The reaction Si-O + H2 → Si-H + H-O of one molecule with one Si-O bond in amorphous SiO2 of low density (at one 1.62 Å bond picked for a low transition state, with the attacked Si bonded to 4 O, and the leaving O to 2 Si at an angle of 129° to the bond, before the molecule comes) was studied in r2SCAN+rVV10 (remark: the glass is a bond-switching model), where its Bader charge on the attacked Si atom equals 3.26 e and its atoms-in-molecules (AIM) net charge of the leaving oxygen equals -1.63 e.